DFT results

crystal & case & functional & remark & mean I-Ag ICOHP (added I bonded to 3 Ag, in an fcc hollow) [eV] & mean I-Ag bond order ICOBI (added I bonded to 3 Ag, in an fcc hollow) \\
\hline
clean Ag(111) surface after uptake of 1.2 I atoms/nm² & periodic surface cell, 0.86 nm² in area & r2SCAN+rVV10 & from a provisional projection & -0.92 & 0.17 \\